Simulation summary

| Formula | Space group | System | Theory | Remark | Result |
|---|---|---|---|---|---|
| β-Si3N4 | - | vacancy–magnesium complex (VN–MgSi), charge -2, spin 1/2, on the N site with 3 Si at a mean 1.73 Å, about Cs symmetry, nucleus: N with 2 Si at 1.66 Å and 1 Mg at 2.00 Å, 3.05 Å from the atom with the most spin | hybrid DFT (HSE06) | the sign means little, as η is near 1 | ¹⁴N nuclear quadrupole coupling constant -1.56 MHz; nuclear quadrupole coupling asymmetry η 0.97 |
| AlN | - | nitrogen–hydrogen complex (N_i–H_i), charge -1, spin 1/2, about Cs symmetry, nucleus: N with 1 H at 1.01 Å and 3 Al at 1.78 to 1.95 Å, part of the defect, 2.0 Å from the atom with the most spin | r2SCAN on HSE06 geometries | this charge is never the stable one | ¹⁴N nuclear quadrupole coupling constant 3.76 MHz; Voronoi spin population of the atom 0.174 electrons |
| Si2N2O | Cmc21 | vacancy of O next to a vacancy of Si, charge -1, spin 1/2, about C1 symmetry, nucleus: N with 2 Si at 1.69 Å, with the most spin | r2SCAN on HSE06 geometries | - | ¹⁴N nuclear quadrupole coupling constant 4.68 MHz; Voronoi spin population of the atom 0.735 electrons |
| GaN | - | gallium on the nitrogen site (GaN), charge 0, spin 1, about C3v symmetry, nucleus: N with 4 Ga at 1.92 to 1.97 Å, 3.39 Å from the atom with the most spin, mean of 3 alike | r2SCAN on HSE06 geometries | the sign means little, as η is near 1 | ¹⁴N nuclear quadrupole coupling constant 0.53 MHz |